First-principles data

According to rev-vdW-DF2, CH2NCH on η2-CuAl(001) with mixed Al/Cu termination (cell axes ordered b < c < a) has a shortest bond from adsorbate C to surface Al of 2.00 Å, a shortest bond from adsorbate N to surface Al of 1.98 Å, a longest C-H bond length within the adsorbate of 1.11 Å and a longest C-N bond length within the adsorbate of 1.44 Å.
At the rev-vdW-DF2 level, CH3CCH2 on the Al-terminated (100) surface of NiAl shows a shortest bond from adsorbate C to surface Al of 2.05 Å, a longest C-H bond length within the adsorbate of 1.12 Å and a longest C-C bond length within the adsorbate of 1.54 Å.
At the rev-vdW-DF2 level, CH3C(CH2)N adsorbed on Al/Cu-terminated θ-CuAl2(101) shows a shortest bond from adsorbate C to surface Al of 2.10 Å, a shortest bond from adsorbate N to surface Al of 1.97 Å, a shortest bond from adsorbate N to surface Cu of 2.13 Å, a longest C-H bond length within the adsorbate of 1.11 Å, a longest C-C bond length within the adsorbate of 1.50 Å and a C-N bond length within the adsorbate of 1.35 Å.
At the rev-vdW-DF2 level, CH2CH adsorbed on Al-terminated D023-ZrAl3(110) shows a shortest bond from adsorbate C to surface Al of 2.02 Å, a longest C-H bond length within the adsorbate of 1.10 Å and a C-C bond length within the adsorbate of 1.39 Å.